Simulation summary

DFT (r2SCAN) gives a (1 1 6)-oriented surface of Sr3Al10Si2 (strontium aluminum silicide) (I4/mmm, no. 139) a γ_surf of 0.71 J/m2.
DFT (r2SCAN) predicts that a (1 1 -1)-oriented surface of TaWB2 (tantalum tungsten boride) (P21/m, no. 11) has a γ_surf of 2.95 J/m2.
r2SCAN+rVV10 predicts that a (2 0 -1)-oriented surface of Cl4 Cs2 F2 Th1 (C2/m, no. 12) has a γ_surf of 0.20 J/m2.
DFT (r2SCAN) gives a (1 0 -1)-oriented surface of Cu3 Ir8 Li4 Sb4 Sc3 Sn6 Zr7 (P2, no. 3) (remark: may be polar) a γ_surf of 1.58 J/m2.
DFT (r2SCAN) gives a (0001)-oriented surface of barium antimonate (P-31m, no. 162) (remark: may be polar) a γ_surf of 2.11 J/m2.
DFT (r2SCAN) predicts that a (1 0 2)-oriented surface of LaNiInH2 (lanthanum nickel indium hydride) (Amm2, no. 38) (non-spin-polarized) has a γ_surf of 0.84 J/m2.
DFT (r2SCAN) predicts that a (11-20)-oriented surface of AlCrO3 (aluminum chromium oxide) (R32, no. 155) has a γ_surf of 2.17 J/m2.
DFT (r2SCAN) gives a (1 1 0)-oriented surface of Ca12 Ge1 Hf5 O24 (P2/m, no. 10) a γ_surf of 1.17 J/m2.
r2SCAN+rVV10 gives a (1 0 0)-oriented surface of intermetallic LiRh4In5 (Cmmm, no. 65) a γ_surf of 1.16 J/m2.
r2SCAN+rVV10 predicts that a (1 0 1)-oriented surface of ordered In0.9375Ga0.0625S (Pm, no. 6) has a γ_surf of 0.73 J/m2.
DFT (r2SCAN) gives a (1 0 0)-oriented surface of SrPt5Ge2 (strontium platinum germanide) (Immm, no. 71) a γ_surf of 1.19 J/m2.
r2SCAN+rVV10 predicts that the (001) surface of InGaS2 (Cmc21) has a γ_surf of 0.13 J/m2.
DFT (r2SCAN) gives the (010) surface of Ti15Sn4OsO40 (P-1) (remark: may be polar) a γ_surf of 1.00 J/m2.
DFT (r2SCAN) gives a (0 0 1)-oriented surface of ordered CdTe0.75S0.25 (I-42m, no. 121) a γ_surf of 0.39 J/m2.
r2SCAN+rVV10 gives a (1 1 2)-oriented surface of Ga2 Ge1 Te1 (I-42d, no. 122) (remark: may be polar) a γ_surf of 0.87 J/m2.
DFT (r2SCAN) gives the (011) surface of VRu5Ir2 (Amm2) a γ_surf of 3.06 J/m2.